First-principles data

Calculations on the gas-phase dissociative electron attachment e⁻ + ZnCl2(NMe3) → ZnCl2⁻ + NMe3 with ωB97M-V//ωB97X-D3(BJ) (remark: not checked against measurements) yield a reaction threshold energy from thermochemistry at 0 K of -0.03 eV.
Calculations on the surface reaction chain-C6(ads) → 2 CCC(ads) on the Al-terminated (110) surface of Al3Ta (chain-C6: a chain of bare carbon atoms) with harmonic transition-state theory on optB88-vdW//rev-vdW-DF2 (remark: the same calculation in rev-vdW-DF2 missed its lab check on barriers) yield a log10(k_1/s⁻¹), forward step, T = 200 °C of 2.2, a log10(k_1/s⁻¹), forward step, T = 300 °C of 4.1, a log10(k_1/s⁻¹), forward step, T = 400 °C of 5.5 and a log10 of the reverse rate coefficient in s⁻¹ per surface site at 300 °C, for unit coverages of the reacting species of -16.3.
With harmonic transition-state theory on RPBE//rev-vdW-DF2, we obtain for SiH3N(CH3)2* → N(CH3)2* + SiH3* over the Si-terminated (011) facet of IrSi (b < a < c) (remark: a pose with a barely broken bond is lower; it probably has a faster way to split; only an estimate, as no saddle converged) a log10(k_1/s⁻¹), forward step, T = 200 °C of 11.2, a log10(k_1/s⁻¹), forward step, T = 300 °C of 11.5 and a log10(k_1/s⁻¹), forward step, T = 400 °C of 11.7.
Calculations on the gas-phase reaction GeMe(NH2)3 → GeMe(NH2)2 + NH2 with PBE0-D3(BJ) yield a length of the Ge-N bond to the dissociating ligand before dissociation of 1.836 Å, a total WMBO to the leaving ligand of 0.86, a relaxed force constant of the bond that breaks of 312 N/m, a q_Bader(leaving ligand) in the reactant of -0.56 e and a vertical electronic dissociation energy (unrelaxed fragments) of 381 kJ mol⁻¹.
Calculations on an O atom (bonded to 3 In and 1 Zn; 3.08 Å from the defect) at an O vacancy (charge 0; the missing O was bonded to 2 In and 3 Zn; nearest metals Zn at 2.0 Å, In at 2.0 Å, Zn at 2.1 Å, In at 2.2 Å and Zn at 2.5 Å) in amorphous In-Zn oxide (In:Zn = 1:2) with LAK on r2SCAN geometries (remark: such values missed their lab check; a learned potential made the glass; it may ionize in a larger cell; the sign means little, as η is near 1) yield a C_Q (e²qQ/h) of ¹⁷O of -2.77 MHz.
With RPBE on r2SCAN+rVV10 geometries, we obtain for one Co atom on free-standing monolayer 1T-PtSe2 with one Pt vacancy (remark: the same calculation in r2SCAN+rVV10 missed its lab check; a much deeper state that heals the lattice may be missing; a lower state that displaces an atom of the sheet isn't counted) an E_bind at the most favourable binding site, free-atom reference, positive when bound of 4.39 eV and a ΔE at the most stable site, relative to an adatom on the defect-free sheet of -2.71 eV.
With CCSD(T)//ωB97X-D3(BJ), we obtain for the gas-phase dissociation GaFI → GaF + I (remark: not checked against measurements) a dissociation energy at 0 K of 0.65 eV.
With r2SCAN-D4//ωB97X-D3(BJ), we obtain for the gas-phase ion-pair formation e⁻ + tBu-amd → CH3C(N)NC(CH3)3⁻ + tBu⁺ + e⁻ (parent molecule: the neutral radical of the N,N'-di-tert-butylacetamidinato ligand) (remark: not checked against measurements) a reaction threshold energy from thermochemistry at 0 K of 7.39 eV.